crystal; case; method; remark; result
bare Cu(111); one impact of a neutral 50 eV Ar atom, incident at 55° from the normal, on a line that passes 1.26 Å from Cu at the top and 0.38 Å from Cu at the top, slab at 0 K, depths below the host's highest atom, negative above it; r2SCAN molecular dynamics; one trajectory, not a mean; "change in potential energy ΔU at t = 129.7 fs 7.21 eV; change in potential energy ΔU at t = 171.6 fs 5.28 eV"
monolayer MoS2 with F substituting for S at 1.4 per nm²; recoil ejection of MoF from the surface, 15.72 eV recoil along the outward surface normal applied to MoF as a unit, bridging ligands included, 5 Mo-S and 2 F-Mo surface bonds, Mo 1.58 Å beneath the topmost atom, 1.40 nm² supercell, T = 0 K, single MD trajectory; r2SCAN molecular dynamics; -; "change in potential energy ΔU at t = 10.24 fs 2.87 eV; change in potential energy ΔU at t = 22.61 fs 5.65 eV; change in potential energy ΔU at t = 40.31 fs 7.03 eV; change in potential energy ΔU at t = 54.83 fs 8.55 eV; change in potential energy ΔU at t = 73.6 fs 8.65 eV; change in potential energy ΔU at t = 91.1 fs 8.24 eV"
β-Si3N4(0001) with 6.0 F and 6.0 NH per nm²; recoil ejection of H from the surface, kick 50° from the outward normal at a random open azimuth to the H atom, which has 1 H-N bond to the surface and lies 0.45 Å below the highest atom, 1.50 nm² cell at 0 K, one trajectory after a recoil of 7.674 eV; r2SCAN molecular dynamics; -; "change in potential energy ΔU at t = 2.5 fs 2.46 eV; change in potential energy ΔU at t = 14.07 fs 5.30 eV; change in potential energy ΔU at t = 23.62 fs 6.07 eV; change in potential energy ΔU at t = 29.57 fs 5.96 eV; change in potential energy ΔU at t = 34.5 fs 5.89 eV; change in potential energy ΔU at t = 39.26 fs 5.69 eV"
amorphous HfO2 with 6.7 OH per 100 Å², then with 3.3 OH per 100 Å² replaced by Cl; recoil ejection of Hf from the surface, surface-normal outward recoil, Er = 15.57 eV, Hf with 5 Hf-O / 2 Hf-Cl bonds to the surface, 3.39 Å below the topmost atom, lateral cell 1.19 nm², 0 K, one trajectory; r2SCAN molecular dynamics; "may be off, as the trajectory didn't conserve energy well; a learned potential made the glass"; "change in potential energy ΔU at t = 13.3 fs 2.18 eV; change in potential energy ΔU at t = 28.3 fs 5.30 eV; change in potential energy ΔU at t = 44.8 fs 7.57 eV; change in potential energy ΔU at t = 67.3 fs 9.17 eV; change in potential energy ΔU at t = 95.8 fs 9.37 eV; change in potential energy ΔU at t = 128.5 fs 8.95 eV"
Cl-passivated Si(111) (one Cl per top-layer Si) after substitution of F for Cl at 0.9 nm⁻²; recoil ejection of SiF from the surface, 7.732 eV of recoil energy imparted along the outward normal to the entire SiF moiety, attached via 3 Si–Si bonds with its Si lying 2.07 Å beneath the topmost atom, 1.15 nm² simulation cell, 0 K, single run; r2SCAN molecular dynamics; -; "change in potential energy ΔU at t = 113.59 fs 6.33 eV; change in potential energy ΔU at t = 139.74 fs 6.30 eV"
initially adsorbate-free Mo(100) slab with F added at an areal density of 2.5 nm⁻²; recoil ejection of Mo from the surface, single MD trajectory, 7.291 eV outward normal recoil of Mo (9 Mo-Mo, 1 Mo-F surface bonds, depth 1.70 Å below the top atom), cell area 0.79 nm², 0 K; r2SCAN molecular dynamics; -; "change in potential energy ΔU at t = 15.09 fs 1.51 eV; change in potential energy ΔU at t = 32.52 fs 2.47 eV; change in potential energy ΔU at t = 51.47 fs 3.71 eV; change in potential energy ΔU at t = 71.09 fs 4.36 eV; change in potential energy ΔU at t = 100.51 fs 5.18 eV; change in potential energy ΔU at t = 133.2 fs 5.80 eV"
bare amorphous InGaZnO4; recoil ejection of O from the surface, kick along the outward normal to the O atom, which has 1 O-Zn and 2 O-Ga bonds to the surface and lies 0.90 Å below the highest atom, 1.16 nm² cell at 0 K, one trajectory after a recoil of 8.014 eV; r2SCAN molecular dynamics; a learned potential made the glass; "change in potential energy ΔU at t = 5.57 fs 0.92 eV; change in potential energy ΔU at t = 11.88 fs 3.39 eV; change in potential energy ΔU at t = 18.79 fs 5.58 eV; change in potential energy ΔU at t = 31.23 fs 6.59 eV; change in potential energy ΔU at t = 47.81 fs 6.99 eV; change in potential energy ΔU at t = 68.81 fs 7.17 eV"
α-Al2O3(0001), initially bare, with O replaced by 2 Cl at 2.9 per nm²; recoil ejection of AlCl from the surface, kick along the outward normal to the group fragment of 1 Al and 1 Cl as a whole with ligands that it shared with its neighbours, which has 3 Al-O and 1 Cl-Al bonds to the surface and whose Al lies 2.31 Å below the highest atom, 1.37 nm² cell at 0 K, one trajectory after a recoil of 22.56 eV; r2SCAN molecular dynamics; -; "change in potential energy ΔU at t = 60.58 fs 14.19 eV; change in potential energy ΔU at t = 72.69 fs 14.52 eV; change in potential energy ΔU at t = 85.25 fs 14.74 eV; change in potential energy ΔU at t = 96.45 fs 14.83 eV"
initially bare MgO(100), then modified (O replaced by 2 F: 11.4 per nm²); recoil ejection of MgF from the surface, kick along the outward normal to the group MgF as a whole with ligands that it shared with its neighbours, which has 4 Mg-F and 1 F-Mg bonds to the surface and whose Mg lies 0.45 Å below the highest atom, 1.41 nm² cell at 0 K, one trajectory after a recoil of 13.8 eV; r2SCAN molecular dynamics; -; "change in potential energy ΔU at t = 60.04 fs 7.69 eV; change in potential energy ΔU at t = 74.71 fs 8.71 eV; change in potential energy ΔU at t = 90.9 fs 9.35 eV; change in potential energy ΔU at t = 110.11 fs 9.69 eV"
TiN(100) slab, bare before N was replaced by 2 O at 1.4 per nm²; recoil ejection of TiO from the surface, 12.45 eV recoil along the outward surface normal applied to TiO as a unit, bridging ligands included, 4 Ti-N and 4 O-Ti surface bonds, Ti 2.24 Å beneath the topmost atom, 0.71 nm² supercell, T = 0 K, single MD trajectory; r2SCAN molecular dynamics; -; "change in potential energy ΔU at t = 110.07 fs 10.41 eV; change in potential energy ΔU at t = 145.52 fs 11.13 eV; change in potential energy ΔU at t = 192.21 fs 10.33 eV"
GaP(110) surface without adsorbates; recoil ejection of Ga from the surface, T = 0 K, cell area A = 1.25 nm², E_recoil = 7.103 eV, outward and ⊥ surface, Ga bound to 3 substrate P atoms, height −0.60 Å relative to the topmost atom, single trajectory; r2SCAN molecular dynamics; -; "change in potential energy ΔU at t = 13.39 fs 0.82 eV; change in potential energy ΔU at t = 24.66 fs 1.86 eV; change in potential energy ΔU at t = 40.1 fs 2.92 eV; change in potential energy ΔU at t = 54.31 fs 3.38 eV; change in potential energy ΔU at t = 72.34 fs 3.83 eV; change in potential energy ΔU at t = 91.89 fs 4.38 eV"
AlN(0001) with NH2 on three in four of the top Al atoms and NH3 on the rest; one impact of a neutral 25 eV Ar atom, perpendicular incidence, path missing H (0.5 Å above the top) by 0.88 Å and H (0.3 Å above the top) by 0.77 Å, slab temperature 0 K, depth origin at the host's highest atom, increasing downward; r2SCAN molecular dynamics; "the total energy wasn't well conserved; one trajectory, not a mean"; "change in potential energy ΔU at t = 1.2 fs -0.02 eV; change in potential energy ΔU at t = 7.1 fs 0.24 eV; change in potential energy ΔU at t = 13 fs 2.45 eV; change in potential energy ΔU at t = 20.4 fs 9.20 eV; change in potential energy ΔU at t = 35.5 fs 9.88 eV; change in potential energy ΔU at t = 71.1 fs 17.55 eV"